Computed values

suspended 4-cation-layer-thick TiO2 membrane cut parallel to the (101) plane of anatase (I41/amd), biaxially strained by +2%, no adsorbates | HSE06 on r2SCAN+rVV10 geometries (remark: not checked against measurements; these methods wrongly put other TiO2 phases below rutile) | energy relative to the bulk rutile (P42/mnm) phase without strain: 135.5 meV per cation | energy of the equally strained crystal that it was cut from relative to the bulk rutile (P42/mnm) phase without strain: -65.0 meV per cation